Calculations on the monoclinic ordered In$_{0.5}$GaAl$_{0.5}$S$_3$ (001) surface in C2/c (d$_{slab}$ = 12.4 Å) with hybrid DFT (HSE06) yield a calculated band gap of 2.58 eV.
Calculations on the (110) surface of MnFe3Ni2 in P4mm (6.0 Å film) with HSE12s yield a calculated band gap of 0.00 eV.
With DFT (r2SCAN), we obtain for the orthorhombic Mn$_5$Fe$_2$Ni$_3$ (110) surface in Cmmm (d$_{slab}$ = 4.6 Å) a calculated band gap of 0.00 eV.
Calculations on tetragonal HoRh$_2$B$_2$C in I4/mmm with hybrid DFT (HSE06) (remark: not the ground state) yield a calculated band gap of 0.00 eV.
Calculations on the (100) surface of Li5CuO4 in C2/m (8.9 Å film) with DFT-PBEsol yield a calculated band gap of 0.78 eV.
With hybrid DFT (HSE06), we obtain for the (11-20) surface of Ti2V2C3N in R-3m (5.9 Å film) a calculated band gap of 0.00 eV.
Calculations on the tetragonal ordered Cd$_{0.5}$Hg$_{0.5}$S (100) surface in P$\bar{4}$m2 (d$_{slab}$ = 6.2 Å) with HISS yield a calculated band gap of 2.48 eV.
With HSE06+D3(BJ), we obtain for BiSb3S2Se4 in Pm a calculated band gap of 0.23 eV.